DFT results

one calcium atom on an unsupported 1H-MoSe2 monolayer with a pair of selenium vacancies stacked directly above one another in the two faces by RPBE on r2SCAN+rVV10 geometries (remark: the same calculation in r2SCAN+rVV10 missed its lab check) => depth of the deepest binding site below the free-atom energy (positive if bound) 2.51 eV, E_TS − E_free atom for penetration through the sheet 1.46 eV, lowest-energy-site energy with respect to an adatom on the pristine monolayer -2.07 eV, energy relative to an adatom on the pristine sheet at the transition state for passing through 1.90 eV
monoclinic HfO2, (In_{Hf} + Ta_{Hf}) complex, charge +1, spin 1/2, about C1 symmetry, nucleus: Hf with 7 O at 2.03 to 2.20 Å, 2.14 Å from the atom with the most spin by HSE06 (remark: the isotropic part lacks core polarization) => ¹⁷⁷Hf principal hyperfine coupling constant (smallest in magnitude) -17.4 MHz, ¹⁷⁷Hf A-tensor eigenvalue of intermediate magnitude -18.6 MHz, ¹⁷⁷Hf principal hyperfine coupling constant (largest in magnitude) -20.3 MHz
the aqueous cleavage of the Si-Si bond of SiH(OSiH3)(SiH3)-SiH3 (a cluster model of silicon's native oxide) by water (helped by NH3), 3 further explicit waters, etchant at 1 mol/L, associative path by ωB97M-V/SMD//B3LYP-D4 (remark: this method missed its lab check) => ΔG of the reactant complex vs. separated reactants (25 °C) 34.3 kJ/mol, Gibbs free energy of the first transition state (Si-O bond formation and H transfer) relative to the separated reactants at 25 °C 44.3 kJ/mol, G_rel of the 1st intermediate (adduct, T = 25 °C, referenced to separated reactants) 40.7 kJ/mol, ΔG(TS2, Si–Si cleavage) vs. separated reactants at 25 °C 51.9 kJ/mol, Gibbs energy of the 2nd intermediate with respect to the infinitely separated reactants at 25 °C (bond ruptured, new group attached to the centre) 39.6 kJ/mol, G_rel of the 3rd TS (H transfer, T = 25 °C, zero at separated reactants) 42.9 kJ/mol
encounter complex in the gas-phase protolytic reaction of Ti(CH3)Cl3 with H2O2 yielding Ti(CH3)(OOH)Cl2 and HCl, singlet spin state by PW6B95-D3(BJ)//ωB97X-D3(BJ) (remark: not checked against measurements) => H_rel (298 K, separated reactants as zero) -36.8 kJ/mol
bare SnO2(110) in the rutile structure, ordered monolayer of the thiol C12H23F3S (R-SH → RS* + H*, R = 12,12,12-trifluorododecyl, H* on a surface anion), grafting density 3.11 molecules/nm², 2 per simulation cell by BEEF-vdW on rev-vdW-DF2 geometries (remark: not checked against measurements; sensitive to the slab's thickness) => energy of reaction per attached molecule starting from the unfunctionalised substrate and the gas (negative if downhill) -2.13 eV
gas-phase protolysis Ni(CH2CHCH2)Cp + PH3 → Ni(CH2CHCH2)(PH2) + CpH by PBE0-D3(BJ)//ωB97X-D3(BJ) (remark: the same calculation in ωB97M-V missed its lab check on activation energies; the saddle lies below the separated products) => singlet TS enthalpy relative to isolated reactants (T = 298 K) 67.9 kJ/mol
amorphous GaZnO_x (Ga/Zn = 1/1), O atom (bonded to 1 Ga and 3 Zn; 3.71 Å from the defect) at an O vacancy holding two H (charge 0; as two H on metals; the missing O was bonded to 2 Ga and 1 Zn; nearest metals Ga at 1.7 Å, Ga at 2.0 Å, Zn at 2.4 Å, Zn at 3.0 Å and Zn at 3.3 Å) by r²SCAN (remark: not checked against measurements; a learned potential made the glass; with the core hole its sign may differ) => initial-state oxygen 1s core-electron binding energy minus its mean value in the film without defects -0.11 eV, O 1s binding energy shift without final-state effects, relative to the same atom in the absence of the defect -0.04 eV
hexagonal GaN, (Mn_{Ga} + N_{i}) complex, charge 0, spin 5/2, about C1 symmetry, nucleus: N with 1 N at 1.30 Å, 1 Ga at 1.85 Å and 1 Mn at 1.89 Å, part of the defect, 1.89 Å from the atom with the most spin by HSE06 (remark: a state with opposed spins is lower; not HSE06's ground state) => ¹⁴N isotropic hyperfine coupling constant 3.83 MHz, ¹⁴N anisotropic hyperfine constant b (A∥ = a + 2b) 7.22 MHz, e²Qq/h (¹⁴N) -1.70 MHz, quadrupolar asymmetry parameter η_Q 0.65, Voronoi spin population of the atom 0.515 electrons, integrated s spin density inside the atomic PAW sphere 0.012 electrons
amorphous InGaO_x (In/Ga = 1/5), O atom (bonded to 3 Ga; 2.43 Å from the defect) at interstitial H (charge -1; as H on metal; nearest metals Ga at 1.6 Å, Ga at 1.7 Å, Ga at 2.7 Å, Ga at 3.1 Å and Ga at 3.1 Å) by r²SCAN (remark: such values missed their lab check; a learned potential made the glass; usually not the lowest form at this charge) => ¹⁷O NMR quadrupolar coupling parameter C_Q 6.60 MHz, η_Q 0.64
the transition state of the gas-phase reaction MoCp2 + SiH3NHSiH3 → MoH(N(SiH3)2)Cp2, singlet path; second reactant: a molecular model of an imide bridge; surface modeled: silicon nitride by ωB97X-D3(BJ) => bond-breaking H···N distance 1.27 Å, Mayer bond order for the H-N bond being cleaved 0.38, distance between the Mo and H atoms of the bond being made 1.74 Å, BO_Mayer(Mo–H) of the forming bond 0.47, distance between the Mo and N atoms of the bond being made 2.29 Å, BO_Mayer(Mo–N) of the forming bond 0.37
reaction Mo((CH3)3CN)2(N(CH3)2)2* → Mo((CH3)3CN)2(N(CH3)2)* + N(CH3)2* on Si-terminated tetragonal MoSi2(112) precovered with 1.8 (CH3)3CN per nm², in-plane cell area 1.65 nm² by harmonic transition-state theory on rev-vdW-DF2 (remark: this method missed its lab check on clean surfaces' barriers; the surface itself rearranges; the barrier may be far too high, as the path may not begin at the reactant's lowest pose; the layer rearranges into a higher form than its reference, and a lower one may exist; may be too fast, as any rise to the separated fragments isn't counted) => log10(k_1/s⁻¹), forward step, T = 200 °C 2.8, log10(k_1/s⁻¹), forward step, T = 300 °C 4.6, log10(k_1/s⁻¹), forward step, T = 400 °C 5.8
cubic zinc-blende AlN with 12.5% of the cations substituted by Zn and 12.5% by Ge, cell and ions relaxed to zero stress, single Al36Zn6Ge6N48 SQS cell by LDA (remark: not checked against measurements) => unit-cell edge length a 4.371 Å
dissociation of adsorbed CH2CH2N(CH2)CH2 into CH2CHN(CH2)CH2* and H* on Al-terminated Ni2Al3(10-11) by harmonic transition-state theory on rev-vdW-DF2 (remark: this method missed its lab check on barriers) => log10(k_1/s⁻¹), forward step, T = 200 °C 4.0, log10(k_1/s⁻¹), forward step, T = 300 °C 5.6, log10(k_1/s⁻¹), forward step, T = 400 °C 6.8, log10 of the reverse rate constant in s⁻¹ at 300 °C, per site at unit coverages 5.0
Dy-doped wurtzite GaN with Dy on 4.17% of cation sites, stress-free, single Ga46Dy2N48 special quasirandom structure, collective polarization reversal through the hexagonal-BN-like intermediate by LDA (remark: not checked against measurements) => energy barrier to polarisation reversal, ΔE_b 450.0 meV per formula unit, energy difference between the reversed and initial states at fixed dopant positions 0.0 meV per formula unit, ½ΔP on switching, c-axis component 133.7 μC/cm2
diffusion of the substitutional Si–V_Ni complex along the [1-10]-axis Σ3 (111) symmetric tilt grain boundary of NiAl (CsCl type) by PBEsol (remark: not checked against measurements; a path might leave an antisite behind; the defect's lowest form includes an antisite, and might come apart; a lower path may exist) => minimum migration barrier over directions, relative to the bulk value -0.22 eV, migration barrier in the easiest direction minus the bulk's, plus the segregation energy -1.47 eV
bixbyite In2O3 (Ia-3, #206), Te_{O} defect, total magnetic moment 1 μB for q = +5 and 0 μB for q = +4 by HSE06 (remark: one charge is never the lowest (negative U); it has rearranged away from the named sites; an unsure charge correction; such values missed their lab check) => emission FWHM at 0 K for electron capture in charge state +5 0.45 eV
amorphous GaZnO_x (Ga/Zn = 2/1), Zn atom (neighbours O at 1.95, 1.96 and 2.10 Å; H at 1.64 Å; nearest metal Ga at 2.91 Å; 1.64 Å from the defect) at an O vacancy holding one H (charge +1; as H on metal; the missing O was bonded to 2 Ga and 1 Zn; nearest metals Ga at 1.6 Å, Zn at 1.9 Å, Ga at 2.1 Å, Zn at 3.4 Å and Zn at 3.7 Å) by LAK on r2SCAN geometries (remark: such values missed their lab check; a learned potential made the glass) => nuclear quadrupole coupling constant C_Q of ⁶⁷Zn 21.0 MHz, η_Q 0.33
substitutional Zn on the Al site at the Σ3 (111)[1-10] symmetric tilt grain boundary of CsCl-type RhAl, solute on the roomiest Al site, 0.61 nm² of boundary per solute atom by r²SCAN (remark: not checked against measurements) => ΔE_seg from a substitutional site in bulk RhAl (negative = attractive) -0.12 eV
a-In–Ga–Zn–O with cation ratio In:Ga:Zn = 3:1:1, O atom (bonded to 3 In at 2.07 to 2.08 Å), defect-free quenched configuration #7 by r2SCAN with semicore states (remark: such values missed their lab check; a learned potential made the glass) => ¹⁷O NMR quadrupolar coupling parameter C_Q 5.63 MHz
amorphous InGaO_x (In/Ga = 2/1), O atom (neighbours Ga at 1.93 Å (which has 5 O), In at 2.08 Å (5 O), Ga at 2.21 Å (4 O), In at 2.40 Å (6 O); 3.01 Å from the defect) at interstitial H (charge -1; as H on metal; nearest metals Ga at 1.6 Å, In at 2.1 Å, Ga at 3.0 Å, Ga at 3.1 Å and Ga at 3.4 Å) by HSE06 on r2SCAN geometries (remark: such values missed their lab check; a learned potential made the glass; usually not the lowest form at this charge; the sign means little, as η is near 1) => ¹⁷O NMR quadrupolar coupling parameter C_Q -2.71 MHz, η_Q 0.90
the reaction SiH2I2* → SiHI2* + H* on Ni-terminated δ-Ni2Si(100) (axes b < a < c) precovered with 5.7 CO per nm², 1.05 nm² cell by r2SCAN+rVV10//rev-vdW-DF2 (remark: not checked against measurements; the layer rearranges into a higher form than its reference, and a lower one may exist; it may split as it lands) => reaction energy with each species adsorbed separately -0.39 eV
α-Ge, (As_{Ge} + V_{Ge}) complex, total magnetic moment 1 μB for q = 0 and 0 μB for q = -1 by HSE06 (remark: the spin is unsure; depends on the cell's size) => (-1/0) acceptor level above the valence band 0.17 eV, (-1/0) acceptor level below the conduction band 0.63 eV
bulk Si (Fd-3m) containing Se_Si defects at a site fraction of 0.781% (3.9×10²⁰ cm⁻³), periodically repeated neutral dopants, lattice constants fixed at the undoped r2SCAN values, no SOC by r²SCAN (remark: not checked against measurements; its carriers are neither clearly free nor bound) => doping-induced valence band edge shift (aligned at the host cores) -0.043 eV, unfolded spectral weight of the valence band maximum 98 %, proportion of the VBM wavefunction residing on Se 0.8 %
combined attack of H3PO4 and H3O⁺ on a Si(OSiH3)(OH)2-OH cluster representing SiO2 with Si–O bond rupture in aqueous medium, explicit solvation by 3 extra waters, 1 molar etchant in preassociated form, associative channel by ωB97M-V/C-PCM//B3LYP-D4 (remark: this method missed its lab check; the change with temperature is unreliable) => per-bond log10 TST rate (rate in s⁻¹) for 1 M preassociated etchant at T = 80 °C 0.3, per-bond log10 TST rate (rate in s⁻¹) for 1 M preassociated etchant at T = 160 °C 0.7